trigonal Ga4In4P3As5 (space group P3m1, no. 156), neutral In_As (site 3 of 5), 48-atom cell, from the pure elements; r2SCAN+D3(BJ)-ATM; formation energy: 2.41 eV
Fe3Pt4Ni2 (space group C2/m), (001) surface, 7.6 Å film; HSE06; work function: 4.08 eV
orthorhombic ZrHfAs2S2 (100) (space group Imm2, no. 44), 7.1 Å film; r2SCAN; work function: 4.22 eV
monoclinic TiAl2PbO6 (space group C2/c, no. 15); HSEsol+SOC (remark: doubtful); electron effective mass: 1.59 electron masses
orthorhombic Pb6SSe3Te2 (space group Pmm2, no. 25), Sn_Pb (site 2 of 6), 1 in 12; r2SCAN; lattice constant a: 4.410 Å; lattice constant b: 6.280 Å; lattice constant c: 13.32 Å; mean distance from the doped site to its 6 nearest neighbours: 3.100 Å; change in volume per atom: -0.268 %
HgTl (space group Pm-3m), (110) surface, 8.0 Å film; HSE06; computed band gap: 0.00 eV
Ga5NAs4 (space group Imm2), neutral As vacancy (site 2 of 2), 30-atom cell; r2SCAN+SOC; density of states within about 0.4 eV of the Fermi level: 0.109 states/eV per atom
Ta3Si (space group I-4), (110) surface, 14.4 Å film; r2SCAN+SOC; density of states within about 0.2 eV of the Fermi level: 0.683 states/eV per atom
hexagonal AgF (10-10) (space group P63/mmc, no. 194), 10.6 Å film; r2SCAN+SOC (remark: doubtful); work function: 5.30 eV
TiSe2 (space group P-3c1), sheet, 2 layers; r2SCAN+D3(BJ); work function: 5.50 eV
orthorhombic Sn2MgO3 (space group Pmmn, no. 59), sheet, 2 layers; rVV10; electron affinity: 2.89 eV
tetragonal SnGe2 (001) (space group I41/amd, no. 141), 4.5 Å film, hydrogen-capped; HISS; computed smallest direct gap: 3.478 eV